First-principles data

Calculations on an ultrathin sheet of SiSSe (two layers, turned 180°, Se over Si) with LDA+SOC yield a theoretical smallest direct gap of 1.045 eV.
With DFT-LDA, we obtain for an ultrathin sheet of ordered In$_{0.5}$Ga$_{0.5}$S$_{0.5}$Te$_{0.5}$ a theoretical smallest direct gap of 1.413 eV.
With LDA (VWN), we obtain for an ultrathin sheet of PtSeTe (two layers, parallel, Te over Se) a theoretical smallest direct gap of 0.576 eV.
Calculations on an ultrathin sheet of tungsten(IV) telluride with rev-vdW-DF2 yield a theoretical smallest direct gap of 1.122 eV.
Calculations on an ultrathin sheet of Bi$_{2}$SeTe$_{2}$ (two layers, turned 180°, Te over Se) with LDA (VWN) yield a theoretical smallest direct gap of 0.725 eV.
Calculations on a sheet of InGaTe2 (two layers, parallel, Te over a hollow) with vdW-DF-cx yield a theoretical smallest direct gap of 1.000 eV.
With PBE+D3(BJ), we obtain for an ultrathin sheet of ordered InSe$_{0.5}$S$_{0.5}$ (two layers, turned 180°, Se over a hollow) a theoretical smallest direct gap of 1.182 eV.
Calculations on an ultrathin sheet of moly disulfide (two layers, turned 180°, S over S) with DFT-LDA yield a theoretical smallest direct gap of 1.812 eV.